With r²SCAN, we obtain for ordered LiTe0.5S1.5 (Cc) (remark: doubtful: it relaxed to a cell whose proportions differ from the given one's by over 8%) a min. optical phonon freq. at Γ (imag. as negative) of 54.62 cm^-1, a mean clamped-ion dielectric constant of 5.906 and an orientationally averaged refractive index in the long-wavelength limit of 2.430. Calculations on Ag2CdSnSTe3 (Cm) (-3% [010] uniaxial strain) with r²SCAN yield a strain energy of 3.694 meV/atom and a uniaxial stress (+ tensile, − compressive) of -1.249 GPa.